We ran r2SCAN meta-GGA on amorphous Al64Si36 oxynitride with 16% N (remark: a learned potential made the glass) and found that its static dielectric constant is 7.49.
We ran r2SCAN meta-GGA on melt-quenched amorphous zirconium yttrium oxynitride (Y/(Zr+Y) = 0.42, N/(N+O) = 0.42) (remark: a learned potential made the glass) and found that its static dielectric constant is 23.9.
When melt-quenched amorphous Zn0.7In0.13Ga0.12Sn0.05O1.18 is calculated with r2SCAN meta-GGA (remark: a learned potential made the glass), the static dielectric constant is 13.6.
We ran r2SCAN meta-GGA on melt-quenched amorphous Al0.75Hf0.25O1.63 (remark: a learned potential made the glass) and found that its static dielectric constant is 10.6.
We ran r2SCAN meta-GGA on amorphous In79Hf21 oxide (remark: a learned potential made the glass) and found that its static dielectric constant is 16.1.
We ran r2SCAN meta-GGA on amorphous In63Ga20Zn17 oxide (remark: a learned potential made the glass) and found that its static dielectric constant is 14.2.
When melt-quenched amorphous Sn0.45Ga0.3Si0.16In0.09O1.8 is calculated with r2SCAN meta-GGA (remark: a learned potential made the glass), the static dielectric constant is 11.7.
We ran r2SCAN meta-GGA on melt-quenched amorphous In0.95Si0.05O1.52 (remark: a learned potential made the glass) and found that its static dielectric constant is 14.8.
We ran r2SCAN meta-GGA on melt-quenched amorphous aluminum silicon calcium oxynitride (Si/(Al+Si+Ca) = 0.24, Ca/(Al+Si+Ca) = 0.16, N/(N+O) = 0.17) (remark: a learned potential made the glass) and found that its static dielectric constant is 9.54.
We ran r2SCAN meta-GGA on amorphous Si71Y29 oxynitride with 25% N (remark: a learned potential made the glass) and found that its static dielectric constant is 8.89.
We ran r2SCAN meta-GGA on melt-quenched amorphous Hf0.61Y0.33Si0.06O1.84 (remark: a learned potential made the glass) and found that its static dielectric constant is 18.6.
When amorphous Ge32Se39Te29 is calculated with r2SCAN meta-GGA (remark: a learned potential made the glass), the static dielectric constant is 13.8.
We ran r2SCAN meta-GGA on melt-quenched amorphous In0.72Zn0.19Hf0.09O1.45 (remark: a learned potential made the glass) and found that its static dielectric constant is 17.5.
We ran r2SCAN meta-GGA on amorphous Hf27Ta27Ti24La22 oxide (remark: a learned potential made the glass) and found that its static dielectric constant is 21.1.
We ran r2SCAN meta-GGA on melt-quenched amorphous Nb0.54Ta0.37Hf0.09O2.46 (remark: a learned potential made the glass) and found that its static dielectric constant is 21.9.
When melt-quenched amorphous Sb0.4Se0.36Te0.24 is calculated with r2SCAN meta-GGA (remark: a learned potential made the glass), the static dielectric constant is 38.4.